dititanium nitride (#136), one extra Si atom, kick-out configuration on an N site by DFT (r2SCAN) -> magnetic moment of Si 0 μB, relaxation volume 19.1 Å³, shortest Si-Ti distance 2.27 Å